Calculated properties

amorphous Si3N4 with 4.3 NH2 and 4.3 NH per nm², reaction [C2F3O2]* + Ru(EtCp)2 → EtCp* + [C2F3O2]Ru(EtCp) (Ru(EtCp)2 = bis(ethylcyclopentadienyl)ruthenium) at a full inhibitor layer of CF3COOH (bound by CF3COOH + NH2* → C2O2F3* + NH3; 3.4 per nm²), 1.16 nm² cell | r2SCAN+rVV10 (remark: not checked against measurements; a structure isn't fully relaxed; from a constrained structure, not a true saddle; its edge-sharing tetrahedra may be unusually reactive; one patch of a glass that a learned potential made; other bonds change too; the slab has a lower form) | transition-state energy referenced to the reactants at infinite separation: 5.11 eV | energy barrier with respect to the adsorbed state: 5.89 eV
amorphous SiO2, reaction Si-O + H2O → Si-OH + H-O of one molecule with one Si-O bond, at one 1.63 Å bond picked for a low transition state, with the attacked Si bonded to 4 O, and the leaving O to 2 Si at an angle of 117° to the bond | r2SCAN+rVV10 (remark: barely checked against measurements; a learned potential made the glass; probably about 0.2 eV too low, to judge by coupled cluster on molecules; the attacked bond doesn't fully break) | relative TS energy ΔETS (w.r.t. the gas-phase reactant and guest-free glass): 0.35 eV | ETS − E(lowest state of the molecule beside the bond): 0.79 eV
Ru(0001) (clean surface), reaction [CHO2]* + HfCl4 → Cl* + [CHO2]HfCl3* at a full inhibitor layer of HCOOH (bound by HCOOH → CHO2* + ½ H2; 7.6 per nm²), less one molecule per cell,, 1.57 nm² periodic slab model | optB88-vdW//r2SCAN+rVV10 (remark: not checked against measurements) | transition-state energy referenced to the reactants at infinite separation: -1.51 eV | energy barrier with respect to the adsorbed state: 0.29 eV | reaction energy before product desorption, relative to the separated reactants: -1.51 eV
W(110) (clean surface), reaction Hf(NEtMe)4 → Hf(NEtMe)3* + NEtMe* (Hf(NEtMe)4 = tetrakis(ethylmethylamido)hafnium) at a full inhibitor layer of pyridine (bound by pyridine → C5H4N* + ½ H2; 4.7 per nm²), less one molecule per cell,, 1.48 nm² periodic slab model | r2SCAN+rVV10 (remark: not checked against measurements; from a constrained structure, not a true saddle) | transition-state energy referenced to the reactants at infinite separation: 2.34 eV | energy barrier with respect to the adsorbed state: 3.48 eV | ΔETS, inhibited minus uninhibited surface, each at its best site: 5.61 eV